DFT results

Q: What does r2SCAN give for PbZrP2O8 in C2/m?
A: The NN P–O separation is 1.51 Å, the NN Zr–O separation is 2.03 Å and the NN Pb–O separation is 2.60 Å.

Task: estimate the r²SCAN+rVV10 result for Cs2NaTmBr6 in Fm-3m.
Answer: NN Tm–Br separation 2.73 Å, NN Na–Br separation 2.84 Å and NN Cs–Br separation 3.94 Å

Task: estimate the r²SCAN+rVV10 result for C15H11CrNO3 in P-1.
Answer: NN H–C separation 1.08 Å, NN C–O separation 1.16 Å, NN N–C separation 1.34 Å, first-neighbor distance r(C–C) 1.39 Å and NN Cr–C separation 1.81 Å

Task: estimate the r2SCAN result for LaK3Si2O7 in P6_3/mmc.
Answer: NN Si–O separation 1.62 Å, NN La–O separation 2.39 Å and NN K–O separation 2.87 Å

Q: What does r2SCAN give for RuMn2N in R3m?
A: The NN Mn–N separation is 2.01 Å and the NN Mn–Ru separation is 2.62 Å.

Q: What does r2SCAN give for TlLiP2O7 in P2_1?
A: The NN P–O separation is 1.52 Å, the NN Li–O separation is 1.95 Å and the NN Tl–O separation is 2.18 Å.

Task: estimate the r²SCAN+U result for CsK2CrF6 in P21/c.
Answer: NN Cr–F separation 1.91 Å, NN K–F separation 2.61 Å and NN Cs–F separation 2.79 Å

Task: estimate the r²SCAN+rVV10 result for FeNaCl14 in P1.
Answer: first-neighbor distance r(Cl–Cl) 2.01 Å, NN Fe–Cl separation 2.14 Å and NN Na–Cl separation 2.75 Å

Q: What does r2SCAN give for GaZnIrTi in F-43m?
A: The NN Ir–Ga separation is 2.65 Å, the NN Ti–Ir separation is 2.65 Å and the NN Ti–Zn separation is 2.65 Å.

Q: What does r2SCAN give for Zn4Cu2Zr3 in Cccm?
A: The NN Cu–Zn separation is 2.45 Å, the first-neighbor distance r(Zn–Zn) is 2.45 Å, the NN Zr–Cu separation is 2.88 Å and the NN Zr–Zn separation is 2.89 Å.

Task: estimate the r²SCAN+rVV10 result for C11H7Co2N3O7 in P-1.
Answer: NN Co–O separation 2.02 Å

Q: What does r²SCAN+rVV10 give for C17H13ClN4O in P-1?
A: The NN H–O separation is 0.97 Å, the NN H–N separation is 1.03 Å, the NN C–H separation is 1.08 Å, the NN C–N separation is 1.16 Å, the first-neighbor distance r(C–C) is 1.37 Å and the NN C–Cl separation is 1.74 Å.

Q: What does r2SCAN give for Ga2CoY8 in C2/m?
A: The NN Y–Co separation is 2.89 Å and the NN Y–Ga separation is 2.96 Å.

Task: estimate the r2SCAN result for ScZrIr2Ga4 in Amm2.
Answer: NN Ir–Ga separation 2.53 Å, NN Zr–Ir separation 2.78 Å and NN Sc–Ir separation 2.81 Å

Task: estimate the r2SCAN result for TiAl2Ca3O8 in P2_1.
Answer: NN Al–O separation 1.74 Å, NN Ti–O separation 1.85 Å and NN Ca–O separation 2.27 Å

Q: What does r²SCAN+U give for Pu2ZnBa3O9 in P-3m1?
A: The NN Pu–O separation is 2.09 Å, the NN Zn–O separation is 2.13 Å and the NN Ba–O separation is 2.91 Å.

Task: estimate the r2SCAN result for Al2Au8Nb in C2/m.
Answer: NN Au–Al separation 2.67 Å and NN Nb–Au separation 2.84 Å

Task: estimate the r2SCAN result for Pd12PtBi3 in P4/mmm.
Answer: NN Pd–Bi separation 2.79 Å, first-neighbor distance r(Pd–Pd) 2.79 Å and NN Pd–Pt separation 2.79 Å

Q: What does r2SCAN give for AlGaZn2Ba in I4mm?
A: The NN Zn–Al separation is 2.64 Å, the NN Zn–Ga separation is 2.65 Å and the NN Ba–Ga separation is 3.47 Å.

Task: estimate the r2SCAN result for Ga3YCa in Cmcm.
Answer: first-neighbor distance r(Ga–Ga) 2.42 Å, NN Ca–Ga separation 3.08 Å and NN Y–Ga separation 3.20 Å

Task: estimate the r²SCAN+U result for CrLaBa2O6 in C2/m.
Answer: NN Cr–O separation 1.86 Å, NN La–O separation 2.34 Å and NN Ba–O separation 2.82 Å

Q: What does r²SCAN+rVV10 give for Cs2PS5 in P-1?
A: The NN P–S separation is 2.00 Å, the first-neighbor distance r(S–S) is 2.01 Å and the NN Cs–S separation is 3.48 Å.

Task: estimate the r²SCAN+U result for FeP2O7 in P-1.
Answer: NN P–O separation 1.50 Å and NN Fe–O separation 1.94 Å

Q: What does r2SCAN give for Rh4Mg3Sb in R-3m?
A: The NN Rh–Sb separation is 2.63 Å and the NN Mg–Rh separation is 2.65 Å.

Task: estimate the r2SCAN result for SnCuNi2 in Fm-3m.
Answer: NN Ni–Cu separation 2.56 Å and NN Ni–Sn separation 2.56 Å

Q: What does r²SCAN+rVV10 give for C12H14O2 in P-1?
A: The NN C–H separation is 1.08 Å, the NN C–O separation is 1.21 Å and the first-neighbor distance r(C–C) is 1.32 Å.

Q: What does r2SCAN give for Pt3SrGe2 in C2/m?
A: The NN Pt–Ge separation is 2.46 Å and the NN Sr–Pt separation is 3.24 Å.

Q: What does r2SCAN give for Cu2AgLiO2 in Ibam?
A: The NN Cu–O separation is 1.85 Å, the NN Li–O separation is 2.00 Å and the NN Ag–O separation is 2.22 Å.

Q: What does r²SCAN+rVV10 give for PdY2Te in R3m?
A: The NN Y–Pd separation is 2.83 Å and the NN Y–Te separation is 3.18 Å.

Q: What does r²SCAN+rVV10 give for Bi2PtLa6 in P-62m?
A: The NN La–Pt separation is 3.02 Å and the NN La–Bi separation is 3.43 Å.

Q: What does r2SCAN give for Ag4Y3Si4 in Immm?
A: The first-neighbor distance r(Si–Si) is 2.45 Å, the NN Ag–Si separation is 2.55 Å and the NN Y–Si separation is 3.04 Å.

Q: What does r²SCAN+rVV10 give for La6ZnSb15 in Imm2?
A: The NN Zn–Sb separation is 2.65 Å, the first-neighbor distance r(Sb–Sb) is 2.86 Å, the NN La–Zn separation is 3.21 Å and the NN La–Sb separation is 3.27 Å.